amorphous InGaZnO4 of low density (5.24 g/cm³), In atom (bonded to 5 O at 2.05 to 2.38 Å), defect-free, quenched sample 2 | HSE06 on r2SCAN geometries (remark: such values missed their lab check, which had only other elements; a learned potential made the glass) | quadrupole coupling C_Q of ¹¹⁵In: -241 MHz
clean Co(0001) surface, Si atom (in Cl2Si; bonded to 2 Cl, and to 2 Co of the surface) of reacted SiCl4 (split into Cl2Si (on Co) and 2 × Cl (on Co)), areal coverage of 1.19 per square nanometer | r2SCAN+rVV10 (remark: other products may be lower) | shortest bond length Si-Cl: 2.06 Å | longest bond length Si-Cl: 2.09 Å | shortest bond length Si-Co (to the surface): 2.14 Å | longest bond length Si-Co (to the surface): 2.35 Å | height above the adsorbate-free surface's top heavy atom: 1.9 Å
hexagonal TaB<sub>2</sub> (P6/mmm, hexagonal), Cu diffusing by the vacancy mechanism, substitutional on the Ta site, paired with V_Ta | optB86b-vdW on r2SCAN geometries (remark: not checked against measurements) | solute-vacancy binding energy (positive if they attract): 0.13 eV
HfZrO4 (P21), interstitial Al, an ordered alloy, in the growth that favours it most, with chemical potentials relative to the elements of -0.49 eV for Al | r2SCAN with HSE06 band edges + a polaron self-interaction correction (remark: a lower state may be missing; not checked against measurements) | formation energy with Fermi level at valence band top (charge +2): -3.82 eV
a Si dangling bond (backed by two Si and one O) near the interface of HfO2/SiO2 on Si(001), 0.6 Å into the Si from interface 1, the upper (001) face of Si against SiO2, total charge 0, reaction: Si• + HF → Si-F + H | r2SCAN+rVV10 + transition-state theory with a kT/h prefactor (remark: one path at one site in one model; the released atom ends up bonded, not free; not checked against measurements) | log10 of the zero-point-corrected forward rate per second (at 125 °C): -6.3 | log10 of the zero-point-corrected forward rate per second (at 400 °C): 1.8 | log10 of the zero-point-corrected reverse rate per second (at 125 °C): -7.3 | log10 of the zero-point-corrected reverse rate per second (at 400 °C): 1.2
β-Si3N4(0001) with 6.0 NH2 and 6.0 NH per nm², N atom (in C3H12HfN3; bonded to 2 H and Hf; one of 2 alike) of the adsorbed product of the step N-Hf(NH2)(NEtMe)2* + NH3 → N-Hf(NH2)2(NEtMe)* + HNEtMe (earlier: Hf(NEtMe)4 binds at N-H and loses NEtMe as HNEtMe, then NH3 replaces the grafted group's NEtMe with NH2, releasing HNEtMe), coverage 0.67 per nm² | r2SCAN on r2SCAN+rVV10 geometries (remark: the product may have lower forms) | Bader charge of N (ground state): -1.40 e | Bader charge of N (with the core hole, counting its charge): -1.27 e | adsorbate's gain of Bader electrons with the core hole (which overstates the charge transfer): 0.16 | range of the initial-state N 1s shifts over the like atoms (highest less lowest): 0.08 eV
interstitial O<sub>2</sub> molecule in 10:1:1 amorphous In-Ga-Zn oxide (ratio In:Ga:Zn), next to a void, where at charge 0 it settles as molecular O<sub>2</sub> in the triplet state, both O atoms lacking bonds to metal cations | HSE06 hybrid DFT (remark: a learned potential made the glass; not checked against measurements, and a related check on crystals missed; one site in one model; includes a lasting rearrangement of the glass) | transition level below conduction band (0/-2): 0.15 eV | transition level below conduction band (-1/-2): -0.03 eV
α-GeTe (R3m, rhombohedral), point defect C<sub>i</sub> | r2SCAN+rVV10 with HSE06 band edges + a hydrogenic model with r2SCAN's band mass (remark: a lower state may be missing; spin-orbit coupling matters here, and is left out; this method missed its lab check) | transition level above valence band (0/-1): 0.00 eV | transition level below conduction band (0/-1): 0.72 eV | transition level above valence band (-1/-2): 0.00 eV | transition level below conduction band (-1/-2): 0.72 eV
an isolated pair of neutral S and Ru atoms, lowest electronic state found, head-on collision, by centre-of-mass energy | scalar-relativistic CCSD(T) (remark: not checked against measurements; less sure, as one determinant describes the pair poorly) | distance of closest approach (at 300 eV): 0.786 Å
amorphous InGaZnO_x (In/Ga/Zn molar ratio 5/1/3), Ga atom (bonded to 4 O; 2.67 Å from the defect) at an O vacancy (charge +2; the missing O was bonded to 1 Ga and 2 Zn; nearest metals Zn at 2.4 Å, Zn at 2.5 Å, Ga at 2.7 Å, In at 2.9 Å and Ga at 3.4 Å) | r2SCAN meta-GGA (remark: such values missed their lab check; a learned potential made the glass) | quadrupole coupling C_Q of ⁷¹Ga: 13.7 MHz | field-gradient asymmetry η: 0.83
gas-phase ion-pair formation e⁻ + tBu-dad → (CH3)3CNCH⁺ + (CH3)3CNCH⁻ + e⁻, parent molecule: 1,4-di-tert-butyl-1,4-diazabutadiene | B2GP-PLYP-D3(BJ)//ωB97X-D3(BJ) (remark: not checked against measurements) | thermochemical threshold energy at 0 K: 9.10 eV
surface reaction CHCH<sub>2</sub>CCCHCHC* + O* ⟶ CHCHCCCHCHC* + OH* on the Ir(211) slab | RPBE//rev-vdW-DF2 | activation barrier from the separately adsorbed reactants: 1.11 eV
gas-phase reaction [ZnH(OMe)]2 → 2 ZnH(OMe) | a collision-limit estimate on PBE0-D3(BJ) (remark: not checked against measurements) | log10 of an upper bound on the high-pressure rate constant in s⁻¹ (200 °C): -0.4 | log10 of an upper bound on the high-pressure rate constant in s⁻¹ (300 °C): 2.7 | log10 of an upper bound on the high-pressure rate constant in s⁻¹ (400 °C): 4.9
gas-phase reaction MoF3Cl2 → MoF2Cl2 + F | a collision-limit estimate on CCSD(T)//PBE0-D3(BJ) (remark: not checked against measurements) | log10 of an upper bound on the high-pressure rate constant in s⁻¹ (200 °C): -21.4 | log10 of an upper bound on the high-pressure rate constant in s⁻¹ (300 °C): -14.7 | log10 of an upper bound on the high-pressure rate constant in s⁻¹ (400 °C): -10.0
isolated neutral V–Co diatomic system, CM-frame energies, classical scattering off the repulsive wall of the lowest electronic state found | scalar-relativistic CCSD(T) (remark: not checked against measurements; a point of its curve is missing; less sure, as one determinant describes the pair poorly) | momentum-transfer cross section (at 100 eV): 2.88 Å² | momentum-transfer cross section (at 300 eV): 1.81 Å² | momentum-transfer cross section (at 1000 eV): 0.999 Å² | momentum-transfer cross section (at 3000 eV): 0.520 Å²
substitutional Hf on one Si site 2.7 Å below the Si-terminated IrSi(011) surface, c > a > b cell setting | RPBE on rescaled rev-vdW-DF2 geometries (remark: the same calculation in rev-vdW-DF2 missed its lab check on pure metals; a whole plane shifted sideways, so it may depend on the slab's size) | substitution energy (Hf taken from solid Hf, Si returned to solid Si): -0.19 eV
an isolated pair of neutral H and Mn atoms, lowest electronic state found, spin-unrestricted | scalar-relativistic r2SCAN | expectation value of S² (1.2 Å apart): 6.16 | expectation value of S² (1.3 Å apart): 6.24
B-doped Si<sub>3</sub>Ge (P-4m2, 2.08% of Ge sites substituted, 2.5×10²⁰ cm⁻³), ordered-alloy model without spin-orbit coupling, periodic arrangement of neutral dopant atoms, undoped bulk r2SCAN cell dimensions | LAK on r2SCAN geometries (remark: not checked against measurements) | shift of the valence band edge on doping (aligned at the host's cores): 0.028 eV | spectral weight kept by the valence band edge: 99 % | share of the valence band edge on B: 0.9 % | shift of the conduction band edge on doping (aligned at the host's cores): 0.025 eV | spectral weight kept by the conduction band edge: 99 % | share of the conduction band edge on B: 0.2 %
Si, Cl diffusing interstitially, path: the lowest for long-range travel, charge +1 | DD-r2SCAN (remark: the same calculation in r2SCAN missed its lab check) | migration volume (positive if pressure raises the barrier): 2.8 Å³ | slope of the migration barrier with tensile biaxial strain in the (001) plane (minimum over orientations): -61 meV/% | slope of the migration barrier with tensile biaxial strain in the (001) plane (maximum over orientations): 54 meV/% | slope of the migration barrier with tensile strain under uniaxial stress along [110] (minimum over orientations): -57 meV/% | slope of the migration barrier with tensile strain under uniaxial stress along [110] (maximum over orientations): 60 meV/%
amorphous SiO2 with 4.1 OH per nm², reaction O-H* + MoO2Cl2 → O-MoO2Cl* + HCl at a full inhibitor layer of (diethylamino)trimethylsilane (bound by SiMe3(NEt2) + H* → SiC3H9* + C4H11N; 2.8 per nm²), less one molecule per cell,, 1.45 nm² cell, gas at 10 Pa | transition-state theory on ωB97M-V//r2SCAN+rVV10 (remark: not checked against measurements; one patch of a glass that a learned potential made; the slab has a lower form; with estimated vibrations) | Arrhenius activation energy of the reaction from the adsorbed state (400 °C): 0.93 eV | log10 of the rate constant of the reaction from the adsorbed state in s⁻¹ (400 °C): 6.3 | log10 of the reverse rate constant in s⁻¹ (400 °C): 8.2 | Arrhenius activation energy of desorption of the gaseous product (400 °C): 0.37 eV | log10 of the rate constant of desorption of the gaseous product in s⁻¹ (400 °C): 12.4 | log10 of the reaction probability per collision (400 °C): -6.5
hexagonal Ti<sub>3</sub>SiC<sub>2</sub> (P6<sub>3</sub>/mmc, hexagonal), Co diffusing by the vacancy mechanism, substitutional on the Si site, paired with V_Si | r2SCAN meta-GGA | Bader charge of Co (in the lowest state): -0.97 e | magnetic moment of Co (in the lowest state): 0.94 μB | relaxation volume (in the lowest state): 2.0 Å³ | shortest Co-Si distance (in the lowest state): 2.35 Å | shortest Co-Ti distance (in the lowest state): 2.56 Å
Heusler Ni<sub>2</sub>HfAl | r2SCAN with spin–orbit coupling (remark: not checked against measurements) | ballistic conductance per area (across the (001) plane): 0.664 ×10¹⁵ S/m² | ballistic conductance per area (across the (110) plane): 0.762 ×10¹⁵ S/m² | ballistic conductance per area (across the (111) plane): 0.821 ×10¹⁵ S/m² | ballistic conductance per area (mean over all planes): 0.761 ×10¹⁵ S/m²
reaction MoCp(CO)* → Mo(Cp)* + CO* on Mo(111) | optB88-vdW//rev-vdW-DF2 (remark: the same calculation in rev-vdW-DF2 missed its lab check) | activation barrier from the adsorbed reactant: 0.10 eV
amorphous In-Ga-Zn oxide (In:Ga:Zn = 2:1:1), O atom (bonded to 4 In; 3.45 Å from the defect) at interstitial H (charge -1; as a hydroxyl; nearest metals In at 2.8 Å, In at 2.8 Å, In at 2.9 Å, In at 3.0 Å and In at 3.1 Å) | r2SCAN meta-GGA (remark: such values missed their lab check; a learned potential made the glass; it may ionize in a larger cell; metals trap two of the electrons, and in HSE06 such forms are almost never as stable as charge +1; includes a lasting rearrangement of the glass) | quadrupole coupling C_Q of ¹⁷O: -2.05 MHz | field-gradient asymmetry η: 0.44